Computed values

magnesium aluminum sulfide (Mg3Al2S6) (space group R3, #146) was studied in PET-OMAD-S (machine-learned potential), where its shear modulus (Hill average) equals 17.87 GPa, its Young's modulus (Hill average) equals 46.41 GPa, its elastic constant C11 equals 58.83 GPa, its elastic constant C12 equals 24.93 GPa, its elastic constant C13 equals 26.44 GPa and its elastic constant C33 equals 74.21 GPa.
Within EAM (force field), the Pt-Ag compound Pt5Ag3 (space group Amm2, #38) is found to have a shear modulus (Hill average) of 55.64 GPa, a Young's modulus (Hill average) of 152.9 GPa, a Poisson's ratio (Hill average) of 0.374, a longitudinal speed of sound in a polycrystal of 3.953 km/s, a transverse speed of sound in a polycrystal of 1.772 km/s and an elastic Debye temperature of 240.2 K.
cesium cadmium fluoride (Cs2CdF4) (space group I4/mmm, #139) (on the lattice of Cs2MnF4) was studied in HSEsol, where its shear modulus (Hill average) equals 16.81 GPa, its Young's modulus (Hill average) equals 46.09 GPa, its elastic constant C11 equals 115.6 GPa, its elastic constant C12 equals 39.59 GPa, its elastic constant C13 equals 35.70 GPa and its elastic constant C33 equals 87.69 GPa.
Within DFT-PBEsol, CsGeO6Br (space group P312, #149) is found to have a shear modulus (Hill average) of 28.41 GPa, a Young's modulus (Hill average) of 73.70 GPa, an elastic constant C11 of 163.8 GPa, an elastic constant C12 of 70.68 GPa, an elastic constant C13 of 18.37 GPa and an elastic constant C33 of 71.12 GPa.
Within DFT-r2SCAN, BiBaAsO6 (space group P312, #149) is found to have a shear modulus (Hill average) of 40.11 GPa, a Young's modulus (Hill average) of 105.5 GPa, an elastic constant C11 of 198.8 GPa, an elastic constant C12 of 101.4 GPa and an elastic constant C13 of 50.62 GPa.
lutetium tantalum sulfide (LuTaS4) (space group P2/m, #10) (on the lattice of ScTaS4) was studied in rVV10, where its shear modulus (Hill average) equals 28.38 GPa, its Young's modulus (Hill average) equals 71.19 GPa and its Poisson's ratio (Hill average) equals 0.254.
Within DFT-r2SCAN, hafnium titanium oxide (HfTiO4) (space group Cmmm, #65) is found to have a shear modulus (Hill average) of 115.8 GPa, a Young's modulus (Hill average) of 298.6 GPa, a Poisson's ratio (Hill average) of 0.289, a longitudinal speed of sound in a polycrystal of 7.449 km/s and a transverse speed of sound in a polycrystal of 4.057 km/s.
Within PET-OMat-S (machine-learned potential), In5AlN4P2 (space group P3m1) is found to have a shear modulus (Hill average) of 32.14 GPa, a Young's modulus (Hill average) of 86.25 GPa, an elastic constant C11 of 125.9 GPa, an elastic constant C12 of 66.68 GPa, an elastic constant C13 of 66.44 GPa and an elastic constant C33 of 176.2 GPa.